{"compound": "hcp Ru", "space_group": "P63/mmc", "system": "-3.6% biaxial strain in the (11-20) plane, other dimensions held", "method": "GFN1-xTB (tight binding)", "remark": "without LO-TO splitting", "highest phonon wavenumber at q = 0 (without LO–TO splitting) [cm-1]": 297}
{"compound": "LaYSc2O6", "space_group": "R32", "system": "at 8 GPa", "method": "SevenNet-0 (machine-learned potential)", "volume per atom [Å^3/atom]": 12.5}